Computed values

r2SCAN on HSE06 geometries predicts that La_Zr-La_Zr in tetragonal ZrSiO₄ in I4₁/amd (charge +2, spin 2, about C2 symmetry, nucleus: O with 1 Si at 1.65 Å and 1 Zr at 2.12 Å, with the most spin, mean of 2 alike) (remark: the defect's images may have set the spin's place; in a test radical the isotropic part was over 25% off the all-electron value) has a Fermi contact hyperfine coupling a_iso of ¹⁷O of -18.7 MHz and a ¹⁷O dipolar hyperfine coupling T (A∥ = a_iso + 2T) of -21.1 MHz. DD-PBE0 on HSE06 geometries predicts that F on O's site next to a vacancy of O in hexagonal La2O3 in P-3m1 (charge -3, spin 1, on the O site with 6 La at a mean 2.73 Å and the O site with 4 La at a mean 2.39 Å, about C1 symmetry, nucleus: O with 4 La at 2.36 to 2.45 Å, 5.97 Å from the atom with the most spin) (remark: the ground state is unsure) has a Fermi contact hyperfine coupling a_iso of ¹⁷O of -3.79 MHz, a ¹⁷O dipolar hyperfine coupling T (A∥ = a_iso + 2T) of -0.40 MHz and a spin-up minus spin-down electron count in the atom's Voronoi cell of 0.007 electrons. hybrid DFT (HSE06) gives Ti_Hf-C_O in ferroelectric orthorhombic HfO₂ (charge +1, spin 1/2, on the O site with 3 Hf at a mean 2.10 Å, about C1 symmetry, nucleus: O with 1 C at 1.41 Å, 2 Hf at 2.18 to 2.42 Å and 1 Ti at 2.20 Å, 1.41 Å from the atom with the most spin) (remark: this charge is never the stable one; the electron may be partly the host's own) a Fermi contact hyperfine coupling a_iso of ¹⁷O of -9.07 MHz, a ¹⁷O dipolar hyperfine coupling T (A∥ = a_iso + 2T) of -14.2 MHz, an electric quadrupole interaction constant eQV_zz/h of O-17 of -6.53 MHz, a nuclear quadrupole coupling asymmetry η of 0.30, a spin-up minus spin-down electron count in the atom's Voronoi cell of 0.087 electrons and a site-projected net spin of s character (PAW sphere) of 0.001 electrons. PBEsol on HSE06 geometries gives F on O's site next to Sc on Hf's site in HfZrO4 in Pc (polar orthorhombic phase, Hf and Zr in alternate (001) planes, charge +1, spin 1/2, on the O site with 2 Hf and 1 Zr at a mean 2.11 Å, about C1 symmetry, nucleus: O with 1 Hf at 2.02 Å, 1 Zr at 2.13 Å and 1 Sc at 2.14 Å, 2.78 Å from the atom with the most spin) (remark: a lower, rearranged state exists) a Fermi contact hyperfine coupling a_iso of ¹⁷O of -3.38 MHz, a ¹⁷O dipolar hyperfine coupling T (A∥ = a_iso + 2T) of -5.17 MHz, an electric quadrupole interaction constant eQV_zz/h of O-17 of 1.49 MHz and a spin-up minus spin-down electron count in the atom's Voronoi cell of 0.032 electrons. r2SCAN on HSE06 geometries predicts that La on Zr's site next to N on O's site in monoclinic ZrO2 in P21/c (charge +1, spin 1/2, on the O site with 3 Zr at a mean 2.09 Å, about C1 symmetry, nucleus: O with 1 N at 1.38 Å and 3 Zr at 2.29 to 2.33 Å, 1.38 Å from the atom with the most spin) (remark: in a test radical the isotropic part was over 25% off the all-electron value) has a Fermi contact hyperfine coupling a_iso of ¹⁷O of -24.4 MHz and a ¹⁷O dipolar hyperfine coupling T (A∥ = a_iso + 2T) of -23.1 MHz. DD-PBE0 on HSE06 geometries predicts that Sn_Ga-Li_Zn in monoclinic InGaZnO₄ in P2/m (Ga and Zn ordered in rows, charge +1, spin 1/2, about C1 symmetry, nucleus: O with 2 Ga at 1.97 to 1.98 Å and 1 Li at 2.14 Å, with the most spin) has a Fermi contact hyperfine coupling a_iso of ¹⁷O of -52.0 MHz, a ¹⁷O dipolar hyperfine coupling T (A∥ = a_iso + 2T) of -125 MHz, an electric quadrupole interaction constant eQV_zz/h of O-17 of -12.6 MHz and a spin-up minus spin-down electron count in the atom's Voronoi cell of 0.816 electrons. PBEsol on HSE06 geometries gives Mg on Al's site next to Y on Al's site in alpha-Al2O3 in R-3c (charge +1, spin 1, about C1 symmetry, nucleus: O with 3 Al at 1.89 to 1.95 Å, 1 O at 2.16 Å and 1 Mg at 2.41 Å, 2.76 Å from the atom with the most spin) a Fermi contact hyperfine coupling a_iso of ¹⁷O of -18.1 MHz, a ¹⁷O dipolar hyperfine coupling T (A∥ = a_iso + 2T) of -38.0 MHz, an electric quadrupole interaction constant eQV_zz/h of O-17 of -6.62 MHz and a spin-up minus spin-down electron count in the atom's Voronoi cell of 0.493 electrons. hybrid DFT (HSE06) gives Zn_Ga-Fe_Ga in β-Ga₂O₃ in C2/m (charge +2, spin 3, on the Ga site with 4 O at a mean 1.84 Å and the Ga site with 6 O at a mean 2.00 Å, about C1 symmetry, nucleus: O with 2 Ga at 1.91 to 2.05 Å and 1 Zn at 2.00 Å, 4.7 Å from the atom with the most spin) (remark: the ground state is unsure) a Fermi contact hyperfine coupling a_iso of ¹⁷O of -11.4 MHz, a ¹⁷O dipolar hyperfine coupling T (A∥ = a_iso + 2T) of -18.8 MHz, an electric quadrupole interaction constant eQV_zz/h of O-17 of -9.71 MHz, a nuclear quadrupole coupling asymmetry η of 0.23, a spin-up minus spin-down electron count in the atom's Voronoi cell of 0.725 electrons and a site-projected net spin of s character (PAW sphere) of 0.014 electrons. DD-PBE0 on HSE06 geometries predicts that Oᵢ-Zr_Si in α-quartz SiO₂ in P3₂21 (charge +1, spin 1/2, about C1 symmetry, nucleus: O with 1 Si at 1.61 Å and 1 Zr at 1.92 Å, 2.63 Å from the atom with the most spin) has a Fermi contact hyperfine coupling a_iso of ¹⁷O of -3.42 MHz, a ¹⁷O dipolar hyperfine coupling T (A∥ = a_iso + 2T) of -3.29 MHz, an electric quadrupole interaction constant eQV_zz/h of O-17 of -2.75 MHz and a spin-up minus spin-down electron count in the atom's Voronoi cell of 0.015 electrons. r2SCAN on HSE06 geometries predicts that Ir on Ti's site in rutile TiO2 in P42/mnm (charge +3, spin 1, about D2h symmetry, nucleus: O with 1 Ir at 1.89 Å and 2 Ti at 2.10 Å, 1.89 Å from the atom with the most spin, mean of 2 alike) (remark: the ground state is unsure; in a test radical the isotropic part was over 25% off the all-electron value) has a Fermi contact hyperfine coupling a_iso of ¹⁷O of 3.71 MHz and a ¹⁷O dipolar hyperfine coupling T (A∥ = a_iso + 2T) of 9.20 MHz. hybrid DFT (HSE06) gives N_O-Al_Ge in quartz-type GeO₂ (charge 0, spin 1, about C1 symmetry, nucleus: O with 2 Ge at 1.75 Å, 3.18 Å from the atom with the most spin) a Fermi contact hyperfine coupling a_iso of ¹⁷O of -2.61 MHz, a ¹⁷O dipolar hyperfine coupling T (A∥ = a_iso + 2T) of -0.95 MHz, an electric quadrupole interaction constant eQV_zz/h of O-17 of -7.36 MHz, a nuclear quadrupole coupling asymmetry η of 0.67, a spin-up minus spin-down electron count in the atom's Voronoi cell of 0.009 electrons and a site-projected net spin of s character (PAW sphere) of 0.001 electrons. r2SCAN on HSE06 geometries gives Ge on Y's site next to interstitial H in cubic Y2O3 in Ia-3 (charge +1, spin 1/2, on the Y site with 6 O at a mean 2.28 Å, about C1 symmetry, nucleus: O with 1 Ge at 1.81 Å and 3 Y at 2.33 to 2.53 Å, 1.81 Å from the atom with the most spin) (remark: this charge is never the stable one; in a test radical the isotropic part was over 25% off the all-electron value) a Fermi contact hyperfine coupling a_iso of ¹⁷O of -32.6 MHz and a ¹⁷O dipolar hyperfine coupling T (A∥ = a_iso + 2T) of -11.0 MHz.